First-principles data

HSE06 at r²SCAN's lattice run on 4H-silicon carbide, N_C-P_Si, 4H polytype, charge 0, Cs symmetry, local vibrational mode: the highest of 3, mostly of atoms other than the defect's P and N, in a phonon gap (remark: its lab check passed, but had no case like this) finished: harmonic vibrational wavenumber = 705 cm^-1
HSE06 on r²SCAN geometries run on indium gallium oxide (amorphous, 2 In per 1 Ga), O atom (bonded to 3 In and 1 Ga; to 2 In and 1 Ga without the defect; 3.05 Å from the defect) at an O vacancy holding two H (charge +2; as one H on metal and a hydroxyl; the missing O was bonded to 2 In and 2 Ga; nearest metals Ga at 1.8 Å, Ga at 1.9 Å, In at 2.7 Å, In at 3.2 Å and Ga at 3.5 Å) (remark: such values missed their lab check; a learned potential made the glass; includes a lasting rearrangement of the glass) finished: ¹⁷O quadrupolar coupling constant C_Q = 3.66 MHz
HISS run on N vacancy near the interface of Si₃N₄ on the polar faces of Al₀.₂₅Ga₀.₇₅N, interface 2: N-polar Al₀.₂₅Ga₀.₇₅N(0001̄) against Si₃N₄, site 5.9 Å into Al₀.₂₅Ga₀.₇₅N with 2 Al and 2 Ga neighbours (remark: one site in one model; the same calculation in HSE06 missed its lab check) finished: thermodynamic charge-state transition energy (+1/0) from the valence band top of Al₀.₂₅Ga₀.₇₅N = 3.92 eV, thermodynamic charge-state transition energy (0/-1) from the valence band top of Al₀.₂₅Ga₀.₇₅N = 4.01 eV
ωB97X-D3(BJ) run on TS of the gas-phase protonolysis MoOF₄ + CH₃CH(CH₃)OH → MoO(CH₃CH(CH₃)O)F₃ + HF, singlet PES finished: H···F separation in the nascent bond = 1.19 angstrom, Mayer bond order (MBO) of the H–F bond being formed = 0.44
transition-state theory with Eckart tunneling on r²SCAN-D4//ωB97X-D3(BJ) run on the gas-phase ligand exchange RhHCl2 + SiH4 → RhH2Cl + SiH3Cl (remark: not checked against measurements; the pair may lose H2 instead; needs a change of spin, so may be far slower; a path in another spin may be far faster) finished: log10 of the high-pressure-limit rate constant (cm³ molecule⁻¹ s⁻¹) for the triplet pathway at 100 °C = -20.9, log10 of the high-pressure-limit rate constant (cm³ molecule⁻¹ s⁻¹) for the triplet pathway at 200 °C = -19.3, log10 of the high-pressure-limit rate constant (cm³ molecule⁻¹ s⁻¹) for the triplet pathway at 300 °C = -18.3, log10 of the high-pressure-limit rate constant (cm³ molecule⁻¹ s⁻¹) for the triplet pathway at 400 °C = -17.5
rev-vdW-DF2 run on SiHCl₂–Cl bond-breaking step SiHCl₃* → SiHCl₂* + Cl* on Si-terminated TaSi₂(101̄2) with 7.9 CH₃ nm⁻² preadsorbed, supercell area of 1.53 nm² (remark: not checked against measurements; the surface itself rearranges; the layer rearranges into a higher form than its reference, and a lower one may exist; an adsorbed state may be short-lived; the layer has a lower arrangement that the search missed) finished: energy of reaction with all species adsorbed separately = -0.32 eV
r²SCAN+rVV10 on rev-vdW-DF2 geometries run on bare (110)-oriented tantalum surface, ordered monolayer of the phosphonic acid C11H25O3P (R-PO(OH)2 → RPO3H* + ½ H2, R = undecyl), coverage 3.72 molecules nm⁻², 2 per surface cell (remark: not checked against measurements) finished: reaction energy per molecule relative to the uncoated surface and gas-phase molecules (negative = favorable) = -4.25 eV, Φ_bare = 5.00 eV
HSE06 ΔSCF on r²SCAN geometries run on gallium zinc oxide (amorphous, 1 Ga per 1 Zn), Ga atom (neighbours O at 1.82, 1.87, 1.88, 2.08 and 2.28 Å; nearest metal Zn at 2.90 Å; 2.42 Å from the defect) at interstitial H (charge +1; as a hydroxyl; nearest metals Zn at 2.4 Å, Ga at 2.4 Å, Zn at 2.4 Å, Ga at 2.6 Å and Zn at 3.0 Å) (remark: not checked against measurements; a learned potential made the glass; without the cell's charged background, about 0.2 eV higher per unit of positive charge) finished: ΔBE(Ga 2p) relative to the Ga mean in the defect-free film = 0.78 eV
r²SCAN+rVV10 run on bare Ir(111), surface Ir atom (bonded to 9 Ir, and to Al of the adsorbate; level with the adsorbate-free surface's top heavy atom) beside the adsorbed product of the step AlHMe2 → AlMe2* + H*, coverage 0.98 per nm² (remark: the product may have lower forms) finished: Ir-Ir bond length (min) = 2.66 angstrom, max. Ir-Ir bond distance = 2.80 angstrom, length of the Ir-Al bond to the adsorbed species = 2.46 angstrom
RPBE ΔSCF on r²SCAN+rVV10 geometries run on clean CoSi₂(111) with the surface stacking sequence Si/Co/Si, Cl atom (bonded to Mo) of intact adsorbed MoCl5, surface concentration Γ = 0.91 nm⁻² (remark: its lab check passed, but had no case like this; at best metastable, as a reacted form is lower; a charge-transfer final state, so the main line may lie higher) finished: BE(Cl 2p3/2) relative to the Fermi edge with single-line experimental calibration = 197.31 eV
PBE0-D3(BJ)//ωB97X-D3(BJ) run on the gas-phase abstraction Cu(Me-amd) + NH2 → Cu(CH3NC(CH2)NCH3) + NH3, Me-amd: N,N'-dimethylacetamidinate (remark: the same calculation in ωB97M-V missed its lab check on transition metals' reaction enthalpies) finished: reaction enthalpy ΔH_r (298 K) = -46.1 kJ mol⁻¹
rev-vdW-DF2 run on NH₂NH* dissociation to NH₂N* + H* at the (100) surface of rhodium (remark: not checked against measurements) finished: energy of reaction with all species adsorbed separately = 0.00 eV
LAK ΔSCF on r²SCAN geometries run on amorphous In-Ga-Zn oxide (In:Ga:Zn = 2:1:3), In atom (neighbours O at 2.10, 2.14, 2.15 and 2.20 Å; H at 1.84 Å; nearest metal Zn at 3.00 Å; 1.84 Å from the defect) at interstitial H (charge -1; as H on metal; nearest metals In at 1.8 Å, Ga at 1.9 Å, Zn at 2.5 Å, Zn at 3.2 Å and In at 3.3 Å) (remark: not checked against measurements; a learned potential made the glass; usually not the lowest form at this charge; includes a lasting rearrangement of the glass; without the cell's charged background, about 0.2 eV higher per unit of positive charge) finished: ΔBE(In 3d) relative to the In mean in the defect-free film = 0.00 eV
PBEsol on r²SCAN geometries run on hexagonal Ti₂AlN (P6₃/mmc), Au_Al center (remark: not checked against measurements) finished: solution energy of Au relative to bulk Au and bulk Al = 0.01 eV
PBE0-D3(BJ)/SMD//B3LYP-D4 with 12 explicit outer waters run on formation of [ReO₃(C₃H₃O₄)(H₂O)₂] from [ReO₃(OH)(H₂O)] and C₃H₄O₄ in aqueous solution, ligand, in any protonation state: malonate (remark: not checked against measurements, and ωB97M-V/SMD's mean absolute error on binding constants is 2.5 log units; a species may have a lower form) finished: log_10 K (25 °C) = -4.6
HISS run on cubic carbon (Fd3̄m), S_C center, net magnetization 0 μB (q = +2), 1 μB (q = +1) (remark: this method missed its lab check) finished: (+2/+1) CTL above the VBM = 2.88 eV, (+2/+1) CTL below the CBM = 3.14 eV
DFT (PBEsol) run on GaN in the flat-layer P6_3/mmc-type hexagonal structure (planarity imposed), 33.3% of cation sites occupied by Lu, epitaxially strained to the (0001) plane of the wurtzite phase at -3% biaxial strain, single Ga₃₂Lu₁₆N₄₈ SQS (remark: not checked against measurements) finished: relative energy with respect to the wurtzite film = 440.7 meV per formula unit
HSE06 hybrid DFT run on anatase titanium dioxide, N_O-Y_Ti, ground-state configuration in each charge state (remark: the pair may not be bound; not checked against measurements) finished: lowest eigenvalue of the elastic dipole tensor in charge state -2, with the Fermi level at the VBM (positive for lattice expansion) = 20.7 eV, intermediate principal component of the defect elastic dipole in charge state -2, Fermi energy at the valence-band maximum, positive for a defect that expands the host = 26.6 eV, highest principal component of the elastic dipole tensor, P_max (charge state -2, Fermi level at the valence band maximum, positive for expansion of the host) = 29.5 eV
HSE06 on r²SCAN geometries run on amorphous In-Zn oxide (In:Zn = 1:5), O atom (bonded to 1 In and 3 Zn; to 2 In and 3 Zn without the defect; 3.95 Å from the defect) at interstitial H (charge +1; as a hydroxyl; nearest metals Zn at 2.4 Å, Zn at 2.5 Å, Zn at 2.5 Å, Zn at 2.6 Å and Zn at 2.6 Å) (remark: such values missed their lab check; a learned potential made the glass; includes a lasting rearrangement of the glass) finished: ¹⁷O quadrupolar coupling constant C_Q = 2.49 MHz
r²SCAN-D4//ωB97X-D3(BJ) run on gas-phase dissociative ionization e⁻ + CoCp(CO)(CNMe) → CoCp(CNMe) + CO⁺ + 2 e⁻, CNMe: methyl isocyanide (remark: not checked against measurements) finished: E_th (thermochemical, 0 K) = 15.79 eV
rev-vdW-DF2 run on 5-layer MoSe₂ stack with AbA CaC AbA BcB CaC stacking, site letters run upward through the stack, cations lowercase and anions uppercase (remark: not checked against measurements) finished: energy of the valence band top measured from the vacuum level above = -5.304 eV, CBM energy referenced to the top-surface vacuum level = -4.424 eV
TASK on r²SCAN geometries run on Ge (Fd-3m) with Mg on 0.781% of the Ge sites (3.4×10²⁰ cm⁻³), periodic array of neutral dopants, at the undoped r2SCAN lattice, no spin-orbit coupling, conduction band edge taken at L (remark: the same calculation in HSE06 missed its lab check) finished: blue shift of the absorption edge of the undoped host at the same hole concentration in jellium = 0.668 eV, hole optical effective mass (undoped host, same hole concentration, jellium background) = 0.268 m₀, unscreened plasma frequency ħω_p (undoped host, same hole density, compensating jellium) = 1.87 eV
LDA + Kubo-Greenwood on PBEsol geometries run on cubic nickel monoaluminide (Pm3̄m), randomly distributed substitutional W on Al sites, 24% of Al sites, equivalent to 11.8 per 100 total lattice sites, no thermal vibrations, isotropic average finished: residual resistivity ρ_0 = 127 μΩ·cm, residual resistivity per unit defect concentration = 11 μΩ cm per % of sites
r²SCAN+rVV10 run on SnF₄(001), ligand transfer F* + Sn(acac)2 → acac* + SnF(acac), which hands acac to a top Sn atom (originally bonded to 6 F), 1.65 nm² supercell finished: change in zero-point energy from the separated reactants to the separated products = 0.01 eV